Calculated properties

| Compound | Symmetry | Method | Result |
|---|---|---|---|
| K7BaHfNb7O24 | R3m, no. 160 | r2SCAN | B0 133 GPa |
| ordered HgAs1.5P0.5 | P2_1, no. 4 | Boltzmann equation in r2SCAN | Wigner coherence term as a fraction of the total lattice thermal conductivity at 300 K (r2SCAN, Boltzmann transport) 17.00 %; average relative linewidth ⟨Γ/ω⟩ at 300 K from the r2SCAN phonon Boltzmann equation 3.70 %; average lattice thermal conductivity at 300 K from the Boltzmann transport equation with r2SCAN 0.60 W/(m K) |
| cobalt boride (Co3B) | Cmcm, no. 63 | r2SCAN | B0 244 GPa |
| NaSiB3 | R-3m, no. 166 | r2SCAN+rVV10 | net spin moment 0.00 μB/atom |